Simulation summary

Li2BaSe2 [P-3m1], on the lattice of Li2SrSe2 by PBEsol => theoretical bandgap energy 2.32 eV
TiSn$_{2}$SSe$_{5}$ [P3m1] by r²SCAN => theoretical bandgap energy 0.27 eV
Ag2HgGeS4 [I-42m], -3% biaxial strain in the (001) plane by HSE06 => theoretical bandgap energy 1.40 eV
ZrTi$_{3}$Au$_{4}$ [P4mm] by r²SCAN => theoretical bandgap energy 0.00 eV
Zr$_{4}$CN$_{3}$ [Amm2], keeping the Nb$_{4}$CN$_{3}$ lattice by HSE06 => theoretical bandgap energy 0.00 eV
LaCo$_{3}$Pd$_{2}$ [Cmmm], [010] axis strained uniaxially by -1% by HISS => theoretical bandgap energy 0.00 eV
MgZnTe$_{2}$ [I$\bar{4}$2d], (110) biaxial strain, ε$_{∥}$ = +1%, ε$_{⊥}$ = 0 by HSEsol+SOC => theoretical bandgap energy 2.31 eV
CaInCl$_{3}$ [Cmcm] by DD-PBE0 => theoretical bandgap energy 5.15 eV